Calculated properties

zero-bias MIM junction of FE ZrO2(001) (Pca2_1) with W(110) on both sides, 8 cation planes thick, bcc W strained to fit the film, abrupt single-domain model, polarization counted from cubic fluorite, with 1/2 O added and 1/2 H added for each outermost cation at its top interface, at the bottom electrode / LDA on r2SCAN+rVV10 geometries (remark: the same calculation in r2SCAN+rVV10 missed its lab check; includes any change in the interface's bonding) / electron barrier with polarization pointing away from the electrode minus that with it pointing toward the electrode -0.30 eV